Computed values

(110) facet of NiF₂, reaction NiH* + F* + H2(g) → NiH2* + HF(g) at a top Ni atom (originally bonded to 5 F), periodic surface cell, 1.20 nm² in area
functional: ωB97M-V//r2SCAN+rVV10
remark: not checked against measurements
ΔE_uptake of the ligand: 1.34 eV